Calculated properties

At the DFT-PBEsol level, the (010) monoclinic InScLa2O6 surface in No. 14 (thickness t = 11.7 Å) shows a mean NN distance of 2.132 Å, a geometric slab thickness excluding atomic radii of 10.56 Å and a shortest nearest-neighbor distance of 1.979 Å.
According to PBE+D3, neutral antisite silver on the sulfur sublattice (Ag_{S}) in rhombohedral InAgSTe in No. 160 (28-site supercell, all Δμ = 0 relative to the elemental phases) (remark: doubtful: it includes the strain energy of another functional's geometry) has a formation energy of 1.7 eV.